DFT results

* V_Ga–H complex near the a-SiO₂/a-InGaZnO₄ interface, a-InGaZnO₄ side of interface 1, d = 2.6 Å: r2SCAN meta-GGA (remark: one site in one model; includes a wider rearrangement of the stack; not checked against measurements) binding energy with respect to atomic H (positive = exothermic binding), q = +1 → +1 5.27 eV, binding energy with respect to atomic H (positive = exothermic binding), q = -1 → -1 4.42 eV, binding energy with respect to atomic H (positive = exothermic binding), q = -2 → -2 4.83 eV, H binding energy with EF at midgap of a-InGaZnO₄ (free-atom reference, positive = bound) 4.75 eV, H binding energy with EF at the conduction band edge of a-InGaZnO₄ (free-atom reference, positive = bound) 3.99 eV